Computed values

Nb4VIr5(101) (#123), 11.2 Å film / PBEsol / density of electronic states g(E) within roughly 0.2 eV on either side of the Fermi level 0.884 states/eV per atom